| crystal | space group | theory | result |
|---|---|---|---|
| K2Si4O9 | P-1 | r²SCAN | electron DOS mass m_de 0.54 m₀; conduction-band effective DOS at room temperature 9.9e+18 per cm³; CB1–CB2 separation 1.05 eV; effective mass of holes 18 m₀; DOS effective mass m*_DOS (holes) 16 m₀; N_v at room temperature 1.6e+21 per cm³ |
| Sr-Ag-Ga-Al compound SrAg2GaAl | Imm2, orthorhombic | r²SCAN | average Bader charge of Sr 1.41 e; average Bader charge of Ag -0.69 e; average Bader charge of Ga -0.81 e; average Bader charge of Al 0.78 e |
| Y2Pt3ZnGe4 (yttrium platinum zinc germanide) | P-4m2, tetragonal | r²SCAN | unscreened Drude plasma energy 4.85 eV; smallest principal value of unscreened ħω_p 4.39 eV; lowest plasmon energy 16.12 eV; solar absorptance of an opaque sample 43 %; VLT (10 nm film) 31 %; hyperbolic window width 0.00 eV |
| La-Ag-Al compound La3Ag2Al4 | C2/m, monoclinic | r²SCAN | color coordinate L* 80; a* coordinate in CIELAB color space 1; b* (CIELAB color) 1; CIELAB chroma C* 2 |